A two-dimensional crystal of LaH₂Cl in R3̄m (2 layers thick) was studied in rVV10, where its calculated band gap equals 2.30 eV.

The (112̄0) surface plane of MgScPd₄Sn₂ in R3̄m (9.1 Å thick layer) was studied in HSE06, where its calculated band gap equals 0.00 eV.

Within LDA, Cd₃Zn₂Se₂Te₃ in Imm2 is found to have a calculated band gap of 0.34 eV.

Within PBEsol, the (110) surface plane of Ga₂GeBi in I4̄2d (10.6 Å thick layer) is found to have a calculated band gap of 0.00 eV.